Simulation summary

* CsSnTe2S [P1, No. 1]: HSE06 hybrid DFT calculated bandgap energy 1.40 eV